| crystal | theory | remark | rate per path of hopping along the step's foot (25 °C) [s⁻¹] | rate per path of hopping along the step's foot (100 °C) [s⁻¹] | rate per path of hopping along the step's foot (250 °C) [s⁻¹] | rate per path of hopping along the step's foot (400 °C) [s⁻¹] |
|---|---|---|---|---|---|---|
| one adsorbed Ru atom at an A-type step (square, {100}-like step face) on Ru(0001) | transition-state theory on RPBE with PBEsol's prefactor | the same calculation in r2SCAN+rVV10 missed its lab check on barriers | 5.6e-06 | 0.024 | 320 | 63000 |